Simulation summary

## Mg3Y3Cu2Zn (P31m), Pd substituting for Cu, 1 in 6
DFT-r2SCAN results
substitutional energy: -1.5 eV